Ni2ZrSi2 [I4/mmm], (100) face, 5.6 Å film
functional: r²SCAN+rVV10
density of states within about 0.2 eV of the Fermi level: 0.729 states/eV per atom

wurtsalt ZrZnN2 [P3m1], (11-20) face, 9.8 Å film
functional: HSE06 hybrid DFT
mean distance to the nearest neighbour: 1.974 Å
distance between the film's outermost nuclei: 8.481 Å
shortest distance between two atoms: 1.847 Å

Pd2V2C [R-3m], (10-11) face, 4.9 Å film
functional: HSE06 hybrid DFT
calculated band gap: 0.00 eV

alpha-uranium disilicide, (100) face, 7.7 Å film
functional: HSEsol
calculated band gap: 0.00 eV